Formula & Space group & System & Method & Result & experimental value \\
\hline
Bi2S3 & R-3m & - & r2SCANh & theoretical band gap 1.7 eV & Bi2S3 (orthorhombic, Pnma): band gap 1.25 eV \\
PtCuBe2 & P21 & (100) surface & r2SCAN meta-GGA & work function 4.9 eV & - \\
ordered MgHf$_{0.5}$Ti$_{0.5}$O$_{3}$ & R$\bar{3}$, #148 & - & r2SCAN+U & shear modulus 87 GPa; Young's modulus 222 GPa & - \\
Ga$_{15}$TcON$_{15}$ & Cm, #8 & - & HSEsol & theoretical band gap 1.1 eV & - \\
BaTe3O9 & P21/m & (101) surface & r2SCAN meta-GGA & semilocal ionisation energy 5.05 eV; semilocal electron affinity 2.52 eV & - \\
Mg7Mn8Sc4O21 & C2/m & - & HSE06 hybrid DFT & energy of formation -2.6 eV/atom & - \\
(101) HfMnSi surface & Pnma, #62 & - & r2SCAN meta-GGA & adsorption energy of whole NH3 in r2SCAN -1.43 eV & - \\
Zr$_{6}$Ni$_{7}$Sn$_{6}$ & P$\bar{4}$m2, #115 & - & r2SCAN meta-GGA & bulk modulus 136 GPa & - \\
(001) YHf$_{2}$WRe$_{5}$ surface & Cmcm, #63 & - & r2SCAN meta-GGA & surface energy 2.9 J/m2 & - \\
Ca$_{6}$SnO$_{8}$ & Fm$\bar{3}$m, #225 & - & r2SCAN meta-GGA & electronic permittivity by r2SCAN 3.34 & - \\
(111) Sc$_{2}$AgGa surface & Fm$\bar{3}$m, #225 & - & r2SCAN meta-GGA & work function 3.2 eV & - \\
Sr$_{4}$O$_{3}$(O$_{2}$) & P4/mmm, #123 & - & HSE06 hybrid DFT & theoretical band gap 4.0 eV & - \\
(110) NdMgNi$_{4}$ surface & F$\bar{4}$3m, #216 & - & r2SCAN meta-GGA & surface energy 1.7 J/m2 & - \\
Cs$_{2}$HgSnS$_{4}$ & C2/c, #15 & - & r2SCAN+rVV10 & shear modulus 10 GPa; Young's modulus 26 GPa & - \\
Hf$_{7}$Al$_{3}$B$_{20}$ & P$\bar{6}$m2, #187 & - & r2SCAN meta-GGA & volume 10 Å³/atom & - \\
Bi$_{16}$Ge$_{2}$Si$_{10}$O$_{47}$(O$_{2}$) & P1, #1 & - & HSE06 hybrid DFT & theoretical band gap 5.0 eV & - \\